Calculated properties

hexagonal Ti₄AlCN₂ (No. 194) by DFT (r2SCAN) => density of states within about 0.4 eV of the Fermi level 0.393 states/eV per atom
monoclinic CaPt₄Au₈ (No. 12), Ag incorporated on the Au sublattice (next to 6 Au and 4 Pt), 1/16 substitution by vdW-DF-cx => density of states within about 0.4 eV of the Fermi level 0.474 states/eV per atom